Relaxed structures from a DFT study of S substituting for Ni at the coincidence interface of NiAl(110) with N-terminated wurtzite AlN(000-1)

They can include metastable forms and reference structures, such as a clean host or a free molecule. Learned potentials proposed many of the starting structures, and made any amorphous part.

A periodic cell (Al98N44Ni53S), relaxed in r2SCAN with the first 38 atoms held:
196
Lattice="0 8.0993 0 -11.4542 0 0 0.2327 -0.3445 24.4566" pbc="T T T"
N -10.831 3.317 20.547
N -6.683 7.758 20.545
N -9.78 0.406 20.621
N -1.451 1.138 20.65
N -4.585 1.871 20.622
N -7.696 2.583 20.568
N -2.509 4.079 20.589
N -5.62 4.825 20.615
N -8.712 5.543 20.612
N -0.382 6.274 20.596
N -3.549 7.023 20.559
Al -2.155 5.847 21.09
Al -3.206 0.655 21.216
Al -6.334 1.389 21.159
Al -9.443 2.183 21.192
Al -1.115 2.923 21.241
Al -10.458 5.036 21.162
Al -5.301 6.611 21.161
Al -0.059 -0.08 21.291
Al -4.247 3.633 21.283
Al -7.349 4.309 21.256
Al -8.4 7.311 21.261
Ni -6.362 7.704 23.45
Ni -9.267 3.592 23.529
Ni -3.523 7.71 23.565
Al -10.706 1.596 23.739
Al -7.821 1.606 23.709
Al -4.938 1.633 23.685
Al -2.098 1.623 23.724
Ni -6.432 3.643 23.675
Ni -0.684 3.629 23.657
Ni -3.584 3.658 23.727
Al -7.819 5.661 23.746
Ni -9.199 7.661 23.707
Ni -0.631 7.693 23.741
Al -10.674 5.668 23.791
Al -4.978 5.652 23.759
Al -2.094 5.662 23.805
Al -10.922 3.98 1.222
Al -8.087 3.981 1.221
Al -2.352 3.995 1.249
Al -8.037 8.04 1.222
Al -2.374 8.047 1.227
Al -5.229 8.051 1.172
Ni -9.486 1.937 1.265
Ni -6.636 1.985 1.271
Ni -3.803 1.988 1.292
Ni -0.927 1.959 1.288
Al -5.231 3.996 1.259
Ni -9.471 6.014 1.319
Ni -6.652 6.003 1.324
Ni -3.81 6.024 1.292
Ni -0.902 6.018 1.293
Al -10.92 8.038 1.271
Ni -6.637 -0.039 3.247
Ni -3.814 -0.04 3.234
Ni -9.512 4.002 3.249
Ni -9.501 -0.047 3.292
Al -10.959 1.98 3.272
Al -8.079 1.98 3.278
Al -5.221 1.984 3.282
Al -2.38 1.982 3.281
Ni -6.653 4.015 3.312
Ni -3.806 4.006 3.3
Ni -0.941 4.002 3.255
Al -10.956 6.027 3.299
Al -8.082 6.033 3.319
Al -5.222 6.035 3.304
Al -2.372 6.03 3.293
Ni -0.958 8.048 3.279
Al -10.985 -0.026 5.267
Al -8.073 -0.033 5.296
Al -5.218 -0.03 5.308
Al -2.42 -0.026 5.294
Ni -9.546 1.983 5.26
Ni -6.626 1.999 5.269
Ni -3.815 2.011 5.316
Ni -0.991 1.994 5.279
Al -10.983 4.025 5.263
Al -8.107 4.025 5.295
Al -5.232 4.02 5.349
Al -2.396 4.027 5.309
Ni -6.636 6.027 5.321
Ni -3.813 6.037 5.32
Ni -9.551 6.061 5.325
Ni -0.975 6.065 5.337
Al -8.065 2.003 7.207
Ni -9.559 4.017 7.244
Ni -6.614 -0.06 7.31
Ni -9.603 -0.005 7.262
Ni -0.975 -0.021 7.255
Al -11.058 2.067 7.276
Ni -1.012 4.067 7.26
Al -8.128 6.084 7.307
Ni -3.813 0.024 7.387
Al -5.28 2.019 7.382
Al -2.389 2.011 7.374
Ni -3.826 4.019 7.418
Ni -6.709 4.061 7.366
Al -10.979 5.992 7.359
Al -5.223 6.055 7.385
Al -2.402 6.066 7.375
Ni -9.484 2.003 9.06
Al -10.993 0.029 9.212
Al -8.113 0.083 9.217
Al -2.281 0.006 9.334
Ni -11.012 3.958 9.328
Al -8.34 4.179 9.307
Al -5.312 0 9.4
Ni -6.92 2.171 9.426
Al -2.351 3.987 9.356
Al -5.351 4.073 9.398
Ni -6.764 6.121 9.394
Ni -0.872 6.065 9.411
Ni -9.566 6.239 9.392
Ni -3.916 1.994 9.47
Ni -3.762 6.04 9.466
S -11.122 1.995 10.582
Ni -3.662 -0.068 11.16
Ni -1.027 3.652 11.243
Al -10.797 5.482 11.248
Al -8.788 2.39 11.259
Ni -3.966 3.879 11.305
Ni -6.982 4.222 11.266
Al -8.125 6.519 11.279
Ni -0.648 7.908 11.255
Al -5.68 1.968 11.37
Al -2.244 5.921 11.411
Al -5.227 6.122 11.352
Al -2.57 1.919 11.579
N -8.314 7.236 13.031
N -3.129 0.762 13.141
N -6.182 1.443 13.143
N -9.28 2.153 13.069
N -10.462 5.132 13.109
N -0.032 -0.052 13.175
N -1.143 2.884 13.155
N -7.295 4.368 13.244
N -5.24 6.561 13.206
N -4.173 3.64 13.291
N -2.132 5.882 13.302
Al -9.719 0.375 13.594
Al -10.784 3.326 13.617
Al -3.502 7.085 13.75
Al -6.596 7.774 13.681
Al -1.343 1.11 13.791
Al -4.493 1.903 13.849
Al -7.578 2.621 13.763
Al -2.452 4.112 13.791
Al -5.563 4.801 13.789
Al -8.693 5.509 13.757
Al -0.373 6.33 13.779
N -9.725 0.382 15.542
N -7.641 2.589 15.648
N -10.773 3.322 15.556
N -8.708 5.539 15.635
N -6.632 7.764 15.597
N -1.403 1.123 15.663
N -4.525 1.861 15.706
N -2.444 4.078 15.689
N -5.573 4.811 15.682
N -0.357 6.276 15.668
N -3.503 7.051 15.656
Al -0.005 -0.059 16.211
Al -6.282 1.403 16.234
Al -9.402 2.13 16.169
Al -1.064 2.889 16.213
Al -7.321 4.357 16.224
Al -10.447 5.074 16.209
Al -2.118 5.845 16.224
Al -5.254 6.578 16.209
Al -8.376 7.307 16.19
Al -3.144 0.686 16.266
Al -4.195 3.635 16.253
N -0.044 -0.029 18.116
N -3.169 0.715 18.15
N -6.301 1.434 18.119
N -9.429 2.16 18.075
N -1.093 2.905 18.108
N -4.227 3.651 18.139
N -7.347 4.382 18.118
N -10.457 5.105 18.108
N -2.135 5.864 18.128
N -5.274 6.598 18.106
N -8.401 7.328 18.09
Al -9.764 0.417 18.714
Al -1.421 1.157 18.734
Al -4.561 1.897 18.717
Al -7.69 2.62 18.671
Al -10.806 3.346 18.669
Al -2.479 4.093 18.692
Al -5.605 4.838 18.71
Al -8.715 5.571 18.703
Al -0.376 6.309 18.686
Al -3.528 7.051 18.672
Al -6.66 7.776 18.666

A periodic cell (Al98N44Ni53S), relaxed in r2SCAN with the first 38 atoms held:
196
Lattice="0 8.0993 0 -11.4542 0 0 0.2327 -0.3445 24.4566" pbc="T T T"
N -10.831 3.317 20.547
N -6.683 7.758 20.545
N -9.78 0.406 20.621
N -1.451 1.138 20.65
N -4.585 1.871 20.622
N -7.696 2.583 20.568
N -2.509 4.079 20.589
N -5.62 4.825 20.615
N -8.712 5.543 20.612
N -0.382 6.274 20.596
N -3.549 7.023 20.559
Al -2.155 5.847 21.09
Al -3.206 0.655 21.216
Al -6.334 1.389 21.159
Al -9.443 2.183 21.192
Al -1.115 2.923 21.241
Al -10.458 5.036 21.162
Al -5.301 6.611 21.161
Al -0.059 -0.08 21.291
Al -4.247 3.633 21.283
Al -7.349 4.309 21.256
Al -8.4 7.311 21.261
Ni -6.362 7.704 23.45
Ni -9.267 3.592 23.529
Ni -3.523 7.71 23.565
Al -10.706 1.596 23.739
Al -7.821 1.606 23.709
Al -4.938 1.633 23.685
Al -2.098 1.623 23.724
Ni -6.432 3.643 23.675
Ni -0.684 3.629 23.657
Ni -3.584 3.658 23.727
Al -7.819 5.661 23.746
Ni -9.199 7.661 23.707
Ni -0.631 7.693 23.741
Al -10.674 5.668 23.791
Al -4.978 5.652 23.759
Al -2.094 5.662 23.805
Al -10.92 3.96 1.219
Al -8.082 3.96 1.221
Al -8.027 8.016 1.212
Al -5.216 8.03 1.169
Al -2.37 8.024 1.221
Ni -9.485 1.917 1.26
Ni -0.923 1.936 1.287
Ni -6.625 1.965 1.258
Ni -3.788 1.967 1.286
Al -5.216 3.972 1.266
Al -2.345 3.973 1.254
Ni -9.466 5.99 1.318
Ni -6.637 5.978 1.327
Ni -3.802 6 1.294
Ni -0.9 5.995 1.291
Al -10.916 8.013 1.256
Ni -9.514 3.945 3.249
Ni -6.62 8 3.224
Ni -3.788 7.996 3.23
Ni -0.941 7.996 3.249
Al -10.955 1.925 3.264
Al -8.071 1.923 3.256
Al -5.199 1.926 3.268
Al -2.358 1.924 3.283
Ni -3.772 3.946 3.327
Ni -0.928 3.94 3.271
Ni -6.641 3.954 3.307
Al -10.951 5.965 3.297
Al -8.073 5.968 3.314
Al -5.204 5.97 3.314
Al -2.35 5.969 3.301
Ni -9.504 7.998 3.258
Ni -9.543 1.9 5.23
Ni -6.619 1.895 5.225
Al -8.086 7.968 5.234
Ni -3.772 1.923 5.304
Ni -0.959 1.9 5.295
Al -10.974 3.929 5.293
Al -8.101 3.93 5.286
Al -5.213 3.931 5.335
Ni -6.635 5.922 5.331
Ni -3.765 5.931 5.339
Ni -9.559 5.954 5.327
Ni -0.937 5.967 5.345
Al -10.966 7.981 5.251
Al -5.193 7.97 5.274
Al -2.374 7.977 5.287
Al -2.339 3.931 5.359
Al -8.072 1.894 7.162
Ni -6.68 7.909 7.188
Ni -9.56 7.959 7.236
Al -10.979 1.912 7.274
Al -5.248 1.908 7.284
Ni -9.542 3.898 7.276
Ni -6.692 3.948 7.339
Al -8.13 5.935 7.311
Ni -3.774 7.979 7.319
Ni -0.908 7.985 7.259
Al -2.398 1.873 7.394
Ni -3.802 3.932 7.39
Ni -0.927 3.879 7.419
Al -10.958 5.889 7.39
Al -2.331 5.927 7.398
Al -5.204 5.95 7.383
Ni -9.464 1.848 9.076
Al -5.47 -0.06 9.181
Al -8.124 -0.024 9.188
Ni -6.791 2.004 9.213
Ni -0.844 1.795 9.345
Al -2.1 7.873 9.325
Al -10.85 7.952 9.341
Ni -4.092 1.955 9.424
Al -2.34 3.744 9.418
Ni -10.85 3.787 9.42
Al -8.295 3.918 9.378
Al -5.364 4.022 9.381
Ni -9.523 6.007 9.425
Ni -6.821 6.041 9.394
Ni -3.615 5.807 9.495
Ni -0.783 5.841 9.507
S -3.899 7.761 10.78
Al -10.233 2.138 11.247
Ni -0.523 0.312 11.336
Al -5.882 2.119 11.335
Ni -3.972 3.741 11.312
Ni -6.982 4.364 11.305
Al -10.726 5.147 11.304
Al -8.16 6.543 11.305
Ni -0.962 3.233 11.366
Al -2.138 5.501 11.406
Al -5.272 5.952 11.357
Al -2.703 1.612 11.497
N -9.475 2.177 13.028
N -8.337 7.279 13.04
N -6.231 1.468 13.076
N -0.063 -0.001 13.198
N -3.102 0.842 13.249
N -7.339 4.387 13.228
N -10.461 5.183 13.171
N -2.143 5.909 13.218
N -5.242 6.564 13.166
N -1.092 2.994 13.328
N -4.201 3.696 13.313
Al -9.754 0.401 13.637
Al -7.705 2.623 13.634
Al -6.6 7.798 13.649
Al -3.501 7.137 13.717
Al -1.357 1.214 13.836
Al -4.516 1.95 13.814
Al -10.801 3.407 13.755
Al -2.48 4.139 13.829
Al -5.598 4.819 13.815
Al -8.704 5.557 13.777
Al -0.396 6.37 13.768
N -9.737 0.4 15.568
N -7.684 2.603 15.573
N -8.717 5.569 15.648
N -3.512 7.068 15.634
N -6.636 7.786 15.57
N -1.402 1.157 15.712
N -4.558 1.891 15.689
N -10.769 3.365 15.652
N -2.47 4.117 15.719
N -5.603 4.835 15.693
N -0.382 6.307 15.663
Al -0.023 -0.033 16.229
Al -3.164 0.716 16.242
Al -6.31 1.434 16.198
Al -9.41 2.149 16.192
Al -1.079 2.925 16.238
Al -7.349 4.359 16.209
Al -10.457 5.122 16.237
Al -2.137 5.878 16.241
Al -5.263 6.603 16.201
Al -8.374 7.331 16.195
Al -4.222 3.655 16.253
N -0.049 -0.016 18.131
N -3.184 0.73 18.14
N -6.316 1.45 18.099
N -9.43 2.169 18.091
N -1.105 2.927 18.129
N -4.241 3.664 18.142
N -7.359 4.384 18.11
N -10.465 5.132 18.128
N -2.144 5.885 18.14
N -5.282 6.613 18.102
N -8.401 7.34 18.093
Al -9.767 0.425 18.717
Al -1.434 1.171 18.729
Al -4.574 1.908 18.708
Al -7.695 2.629 18.676
Al -10.812 3.361 18.667
Al -2.492 4.108 18.693
Al -5.617 4.849 18.703
Al -8.716 5.582 18.704
Al -0.385 6.326 18.697
Al -3.538 7.069 18.672
Al -6.663 7.793 18.662

A periodic cell (Al98N44Ni53S), relaxed in r2SCAN with the first 38 atoms held:
196
Lattice="0 8.0993 0 -11.4542 0 0 0.2327 -0.3445 24.4566" pbc="T T T"
N -10.831 3.317 20.547
N -6.683 7.758 20.545
N -9.78 0.406 20.621
N -1.451 1.138 20.65
N -4.585 1.871 20.622
N -7.696 2.583 20.568
N -2.509 4.079 20.589
N -5.62 4.825 20.615
N -8.712 5.543 20.612
N -0.382 6.274 20.596
N -3.549 7.023 20.559
Al -2.155 5.847 21.09
Al -3.206 0.655 21.216
Al -6.334 1.389 21.159
Al -9.443 2.183 21.192
Al -1.115 2.923 21.241
Al -10.458 5.036 21.162
Al -5.301 6.611 21.161
Al -0.059 -0.08 21.291
Al -4.247 3.633 21.283
Al -7.349 4.309 21.256
Al -8.4 7.311 21.261
Ni -6.362 7.704 23.45
Ni -9.267 3.592 23.529
Ni -3.523 7.71 23.565
Al -10.706 1.596 23.739
Al -7.821 1.606 23.709
Al -4.938 1.633 23.685
Al -2.098 1.623 23.724
Ni -6.432 3.643 23.675
Ni -0.684 3.629 23.657
Ni -3.584 3.658 23.727
Al -7.819 5.661 23.746
Ni -9.199 7.661 23.707
Ni -0.631 7.693 23.741
Al -10.674 5.668 23.791
Al -4.978 5.652 23.759
Al -2.094 5.662 23.805
Al -10.916 3.974 1.22
Al -8.079 3.975 1.219
Al -8.027 8.031 1.218
Al -5.213 8.044 1.174
Al -2.363 8.039 1.226
Ni -9.482 1.93 1.262
Ni -6.624 1.979 1.262
Ni -3.783 1.981 1.292
Ni -0.916 1.951 1.287
Al -5.215 3.988 1.261
Al -2.337 3.988 1.252
Ni -9.465 6.005 1.32
Ni -6.638 5.994 1.326
Ni -3.796 6.018 1.294
Ni -0.894 6.01 1.297
Al -10.911 8.027 1.263
Ni -9.507 3.983 3.246
Ni -6.619 8.039 3.235
Ni -3.777 8.04 3.242
Al -10.945 1.961 3.27
Al -8.066 1.959 3.264
Al -5.196 1.964 3.268
Al -2.348 1.963 3.286
Ni -6.637 3.992 3.296
Ni -3.767 3.988 3.308
Ni -0.917 3.977 3.269
Al -10.941 6.007 3.308
Al -8.07 6.012 3.316
Al -5.197 6.013 3.304
Al -2.34 6.01 3.304
Ni -9.498 8.036 3.282
Ni -0.93 8.033 3.264
Ni -9.533 1.959 5.237
Ni -6.608 1.966 5.234
Al -10.964 -0.057 5.286
Al -8.055 -0.07 5.267
Al -5.199 -0.066 5.284
Al -2.359 -0.059 5.308
Ni -3.771 1.973 5.296
Ni -0.947 1.974 5.297
Al -10.957 3.998 5.298
Al -8.09 3.991 5.277
Al -5.198 3.988 5.321
Al -2.34 3.998 5.348
Ni -9.537 6.025 5.337
Ni -6.617 5.988 5.315
Ni -3.766 6.005 5.322
Ni -0.931 6.029 5.357
Al -8.06 1.957 7.17
Ni -9.526 -0.073 7.255
Ni -6.622 -0.083 7.291
Ni -3.797 -0.037 7.322
Ni -0.922 -0.031 7.338
Al -10.971 2.01 7.273
Al -5.222 1.972 7.312
Ni -9.497 3.979 7.28
Ni -6.671 3.998 7.311
Al -8.072 6.018 7.301
Al -2.379 1.975 7.358
Ni -3.808 3.988 7.389
Ni -0.928 4.01 7.41
Al -10.928 5.971 7.389
Al -5.205 6.02 7.356
Al -2.366 6.019 7.383
Ni -9.461 1.908 9.082
Al -8.078 0.034 9.242
Ni -6.769 2.05 9.204
Al -2.334 -0.054 9.323
Al -10.862 -0.021 9.28
Al -5.291 -0.026 9.338
Ni -0.876 1.956 9.288
Al -5.336 4.028 9.348
Ni -10.802 3.915 9.404
Al -2.401 3.926 9.409
Al -8.236 3.981 9.376
Ni -0.897 5.855 9.372
Ni -9.417 6.075 9.368
Ni -6.705 6.088 9.371
Ni -3.904 1.96 9.457
Ni -3.794 6.035 9.468
S -0.497 7.28 11.12
Ni -3.784 -0.028 11.181
Al -10.121 2.342 11.207
Ni -0.878 3.486 11.246
Al -5.781 1.946 11.294
Ni -4.05 3.863 11.31
Ni -6.842 4.339 11.27
Al -10.664 5.291 11.311
Al -5.245 6.127 11.349
Al -8.099 6.486 11.307
Al -2.365 5.793 11.401
Al -2.582 1.961 11.547
N -9.496 2.163 13
N -8.348 7.247 13.043
N -3.136 0.765 13.075
N -6.253 1.45 13.076
N -1.178 2.892 13.17
N -7.349 4.379 13.189
N -10.487 5.138 13.197
N -5.254 6.58 13.199
N -4.205 3.648 13.277
N -2.143 5.868 13.265
N -0.043 -0.009 13.571
Al -7.712 2.62 13.611
Al -9.743 0.388 13.686
Al -10.862 3.355 13.718
Al -3.504 7.087 13.737
Al -6.63 7.787 13.672
Al -4.546 1.905 13.792
Al -2.489 4.116 13.805
Al -5.609 4.801 13.771
Al -8.723 5.527 13.784
Al -0.397 6.335 13.835
Al -1.393 1.142 13.852
N -9.681 0.397 15.616
N -7.69 2.599 15.556
N -10.81 3.322 15.62
N -3.518 7.057 15.642
N -6.643 7.766 15.585
N -1.482 1.169 15.715
N -4.568 1.863 15.66
N -2.482 4.09 15.694
N -5.603 4.815 15.662
N -8.725 5.543 15.655
N -0.394 6.243 15.722
Al -0.03 -0.042 16.116
Al -6.327 1.42 16.191
Al -9.411 2.141 16.198
Al -4.231 3.632 16.236
Al -7.347 4.345 16.202
Al -10.466 5.08 16.242
Al -5.271 6.581 16.196
Al -8.372 7.305 16.219
Al -3.196 0.699 16.275
Al -1.108 2.907 16.257
Al -2.147 5.849 16.251
N -0.059 -0.018 18.087
N -6.322 1.442 18.093
N -9.434 2.172 18.095
N -1.114 2.92 18.137
N -4.246 3.65 18.128
N -7.356 4.373 18.105
N -10.463 5.112 18.133
N -2.159 5.869 18.147
N -5.287 6.598 18.097
N -8.402 7.323 18.11
N -3.2 0.719 18.157
Al -9.782 0.416 18.7
Al -1.433 1.155 18.72
Al -4.583 1.901 18.714
Al -7.699 2.622 18.677
Al -10.817 3.352 18.675
Al -2.5 4.098 18.699
Al -5.619 4.838 18.702
Al -8.718 5.567 18.706
Al -0.387 6.325 18.673
Al -3.547 7.055 18.677
Al -6.667 7.782 18.662

A slab (Al98N44Ni53S, net moment 6.8 μB), relaxed in r2SCAN with the first 38 atoms held:
196
Lattice="0 8.0993 0 -11.4542 0 0 0 0 35.66" pbc="T T F"
N -9.78 0.406 13.835
N -4.585 1.871 13.835
N -7.696 2.583 13.781
N -10.831 3.317 13.76
N -2.509 4.079 13.802
N -5.62 4.825 13.829
N -8.712 5.543 13.826
N -0.382 6.274 13.809
N -3.549 7.023 13.772
N -6.683 7.758 13.758
N -1.451 1.138 13.863
Al -2.155 5.847 14.304
Al -3.206 0.655 14.429
Al -6.334 1.389 14.372
Al -9.443 2.183 14.405
Al -10.458 5.036 14.375
Al -5.301 6.611 14.374
Al -1.115 2.923 14.454
Al -4.247 3.633 14.496
Al -7.349 4.309 14.469
Al -8.4 7.311 14.474
Al -0.059 8.02 14.504
Ni -9.267 3.592 16.743
Ni -6.362 7.704 16.664
Ni -3.523 7.71 16.779
Al -7.821 1.606 16.923
Al -4.938 1.633 16.898
Al -2.098 1.623 16.938
Ni -6.432 3.643 16.889
Ni -0.684 3.629 16.87
Ni -3.584 3.658 16.941
Ni -9.199 7.661 16.92
Al -10.706 1.596 16.952
Al -10.674 5.668 17.004
Al -7.819 5.661 16.959
Al -4.978 5.652 16.973
Al -2.094 5.662 17.019
Ni -0.631 7.693 16.954
N -6.326 1.444 6.547
N -4.243 3.665 6.54
N -10.491 5.133 6.516
N -0.078 8.073 6.501
N -3.202 0.723 6.624
N -9.449 2.194 6.63
N -1.124 2.918 6.631
N -7.366 4.394 6.619
N -2.156 5.873 6.639
N -5.283 6.605 6.552
N -8.406 7.347 6.626
Al -9.85 0.407 6.948
Al -1.403 1.104 6.947
Al -4.621 1.937 6.921
Al -5.57 4.859 6.919
Al -0.35 6.331 6.904
Al -6.606 7.796 6.928
Al -7.655 2.588 6.962
Al -10.818 3.434 6.965
Al -2.547 4.087 6.973
Al -8.8 5.559 6.953
Al -3.588 7.039 6.976
N -9.772 0.4 8.892
N -1.465 1.147 8.892
N -4.56 1.859 8.895
N -7.714 2.622 8.902
N -10.828 3.327 8.91
N -2.482 4.087 8.911
N -5.63 4.804 8.892
N -8.729 5.556 8.896
N -0.418 6.29 8.902
N -3.518 7.028 8.92
N -6.675 7.759 8.903
Al -3.197 0.696 9.441
Al -6.317 1.422 9.38
Al -9.447 2.153 9.433
Al -1.122 2.892 9.439
Al -4.247 3.627 9.395
Al -7.361 4.376 9.434
Al -10.489 5.109 9.389
Al -2.142 5.844 9.442
Al -5.292 6.57 9.38
Al -8.406 7.315 9.431
Al -0.08 8.052 9.394
N -6.322 1.446 11.326
N -9.449 2.172 11.346
N -4.25 3.654 11.337
N -10.48 5.123 11.338
N -5.29 6.594 11.326
N -8.425 7.333 11.349
N -0.082 8.081 11.344
N -3.198 0.718 11.366
N -1.13 2.911 11.353
N -7.366 4.388 11.355
N -2.156 5.861 11.37
Al -6.671 7.782 11.837
Al -9.792 0.419 11.903
Al -1.453 1.159 11.92
Al -4.584 1.901 11.886
Al -7.701 2.623 11.862
Al -10.831 3.36 11.854
Al -2.51 4.093 11.882
Al -5.62 4.839 11.889
Al -8.735 5.574 11.894
Al -0.396 6.315 11.872
Al -3.549 7.052 11.851
Ni -9.238 1.585 18.947
Ni -6.388 1.627 18.948
Al -10.667 3.628 18.888
Al -7.838 3.628 18.89
Al -4.982 3.64 18.929
Al -2.101 3.64 18.921
Al -10.67 7.684 18.943
Al -7.788 7.686 18.896
Al -4.976 7.697 18.857
Al -2.122 7.694 18.912
Ni -3.551 1.631 18.977
Ni -0.673 1.609 18.975
Ni -9.222 5.663 18.996
Ni -6.403 5.65 19.003
Ni -3.562 5.671 18.976
Ni -0.652 5.664 18.978
Ni -9.244 3.634 20.92
Ni -0.66 3.637 20.917
Ni -6.385 7.686 20.939
Ni -3.546 7.689 20.939
Al -10.682 1.611 20.959
Al -7.817 1.608 20.963
Al -4.968 1.61 20.968
Al -2.106 1.612 20.97
Ni -6.399 3.636 20.967
Ni -3.543 3.641 20.964
Al -10.68 5.662 20.984
Al -7.823 5.663 21.002
Al -4.966 5.666 20.991
Al -2.101 5.666 20.978
Ni -9.24 7.691 20.981
Ni -0.673 7.69 20.969
Ni -9.259 1.59 22.968
Ni -6.379 1.612 22.982
Ni -3.54 1.613 22.981
Ni -0.665 1.61 22.973
Al -10.679 3.633 22.955
Al -7.832 3.631 22.973
Al -4.971 3.635 22.995
Al -2.091 3.638 22.961
Ni -6.388 5.649 23.018
Ni -9.267 5.672 23.024
Ni -3.531 5.653 23.001
Ni -0.658 5.659 23.005
Al -10.693 7.682 23.002
Al -7.812 7.683 23.005
Al -4.963 7.683 23.003
Al -2.103 7.683 23.001
Al -10.692 1.642 25.006
Al -7.817 1.6 24.979
Al -4.968 1.615 25.034
Al -2.099 1.599 24.977
Ni -9.229 3.609 24.959
Ni -6.432 3.648 25.026
Ni -3.519 3.642 24.981
Ni -0.678 3.629 24.956
Al -7.841 5.667 25.018
Al -4.961 5.673 25.039
Al -2.086 5.684 25.015
Ni -9.277 7.682 25.038
Ni -0.63 7.683 25.048
Al -10.68 5.619 25.07
Ni -6.393 7.689 25.063
Ni -3.539 7.692 25.055
Ni -9.271 1.544 26.931
Ni -10.638 3.694 26.912
Al -2.074 3.667 26.933
Ni -3.456 1.596 27.021
Ni -6.456 1.682 27.012
Ni -0.67 1.656 26.995
Al -4.922 3.661 26.962
Ni -6.475 5.649 27.017
Ni -9.22 5.789 27.049
Al -7.995 3.579 27.124
Ni -3.482 5.723 27.06
Ni -0.637 5.687 27.091
Al -7.825 7.743 27.118
Al -5.047 7.709 27.108
Al -2.046 7.705 27.051
Al -10.697 7.714 27.151
Al -10.554 2.207 28.755
Ni -6.231 3.695 28.85
Ni -3.466 3.667 28.9
Ni -0.887 3.674 28.911
Al -10.498 5.105 28.931
Al -4.944 1.678 28.991
Ni -3.608 7.719 28.951
Al -7.85 5.44 29.058
Al -4.944 5.657 29.06
Al -2.052 1.594 29.165
Al -2.041 5.756 29.187
S -1.951 7.735 30.461
